Calculated properties

Formula & Space group & System & Functional & Result \\
\hline
CaZn2Ga2 & Fmmm & - & optB86b-vdW & near-Fermi-level density of states (DOS, window half-width ≈ 0.4 eV) 0.346 states/eV per atom \\
TaSe$_2$ (tantalum diselenide) & R$\bar{3}$m, rhombohedral & - & r2SCAN+rVV10 & near-Fermi-level density of states (DOS, window half-width ≈ 0.4 eV) 0.466 states/eV per atom \\
AlO$_4$Os & P2$_1$/c, monoclinic & - & r2SCAN & near-Fermi-level density of states (DOS, window half-width ≈ 0.4 eV) 0.358 states/eV per atom; electron spin polarization in an energy window around E$_F$ -23.49 %; largest single-site spin moment (m$_{max}$) 0.587 μB \\
AlAs$_2$Ga$_2$N & Cm, monoclinic & - & HSE06 & near-Fermi-level density of states (DOS, window half-width ≈ 0.4 eV) 0.054 states/eV per atom \\
AlC$_2$Ta$_2$Ti & P6$_3$/mmc, hexagonal & - & LDA & near-Fermi-level density of states (DOS, window half-width ≈ 0.4 eV) 0.287 states/eV per atom \\
Si$_4$Ta$_4$Ti$_3$Zr & Amm2, orthorhombic & - & optB86b-vdW & near-Fermi-level density of states (DOS, window half-width ≈ 0.4 eV) 0.598 states/eV per atom \\
AgF$_4$Mg & I4/mcm, tetragonal & - & r2SCAN & near-Fermi-level density of states (DOS, window half-width ≈ 0.4 eV) 0.411 states/eV per atom \\
As$_2$GeSnTe$_4$Ti$_4$ & I$\bar{4}$2m, tetragonal & at 1.5 GPa & rVV10 & near-Fermi-level density of states (DOS, window half-width ≈ 0.4 eV) 0.619 states/eV per atom \\
IrNb$_3$Ni$_2$ & P4/mmm, tetragonal & - & PBEsol & near-Fermi-level density of states (DOS, window half-width ≈ 0.4 eV) 0.930 states/eV per atom \\
AlHf$_4$Pb & I422, tetragonal & - & r2SCAN+rVV10 & near-Fermi-level density of states (DOS, window half-width ≈ 0.4 eV) 0.599 states/eV per atom \\
CMoV & I$\bar{4}$2d, tetragonal & - & PBEsol & near-Fermi-level density of states (DOS, window half-width ≈ 0.4 eV) 0.712 states/eV per atom \\
HfIn$_3$Nb$_2$Ti$_6$ & Cmmm, orthorhombic & -1.2% biaxial strain in the (001) plane & rev-vdW-DF2 & near-Fermi-level density of states (DOS, window half-width ≈ 0.4 eV) 1.174 states/eV per atom \\
Pb$_9$SiSn$_2$ & P3m1, trigonal & - & HISS & near-Fermi-level density of states (DOS, window half-width ≈ 0.4 eV) 0.168 states/eV per atom \\
Hf$_2$Rh$_9$V & P$\bar{3}$m1, trigonal & - & r2SCAN & near-Fermi-level density of states (DOS, window half-width ≈ 0.4 eV) 0.760 states/eV per atom; maximum zone-centre vibrational frequency of the computational cell 251.6 1/cm; ΔH$_{mix}$ relative to VRh$_3$ (Pm$\bar{3}$m) and HfRh$_3$ (Pm$\bar{3}$m) 9.130 meV/atom \\
CoNPdSr$_2$ & P4/mmm, tetragonal & - & SG4 & near-Fermi-level density of states (DOS, window half-width ≈ 0.4 eV) 0.470 states/eV per atom \\
TaMn2Ga & P4/mmm & - & LDA & near-Fermi-level density of states (DOS, window half-width ≈ 0.4 eV) 0.766 states/eV per atom; electron spin polarization in an energy window around E$_F$ -45.74 %; largest single-site spin moment (m$_{max}$) 1.298 μB \\